With rev-vdW-DF2, we obtain for the dissociation of adsorbed COOH into adsorbed CO and OH on the Al-terminated NiAl(100) surface a C-O separation at the saddle point for the dissociating bond of 1.81 angstrom, an imaginary frequency of the transition state (magnitude, rigid slab) of 161 1/cm, a net charge on the adsorbate at the saddle point (Bader partitioning) of -1.64 e and a zero-point energy contribution to the forward activation barrier of -0.10 eV.